InAl3P3As in P3m1, on the lattice of GaAl3P3As by DFT-r2SCAN → mean distance to the nearest neighbour 2.361 Å, mean distance from the In site to its 4 nearest neighbours 2.465 Å
Ta3AlB8 in P6/mmm by DFT-PBEsol → formation energy -0.54 eV/atom
Sc2InAl3N6 in P-3m1, +1.6% biaxial (0001) strain at constant perpendicular cell length by WC → computed band gap 1.15 eV
Sr4CuAu in P4/mmm by DFT (LDA) → density of states within about 0.2 eV of the Fermi level 1.028 states/eV per atom
Al2PAs in P-4m2, -2% biaxial strain in the (110) plane by r²SCAN0 → computed smallest direct gap 2.869 eV
Pb3ZnSnTe5 in R3m by DFT-PBEsol → lowest optical phonon at the zone centre (negative if imaginary) 27.27 cm⁻¹
La3Fe6Si2Ge in C2/m by DFT-PBEsol (remark: doubtful: it relaxed to a cell whose proportions differ from the given one's by over 8%) → volume 17.9 Å³/atom
BaY in P63/mmc by HISS+SOC → computed band gap 0.00 eV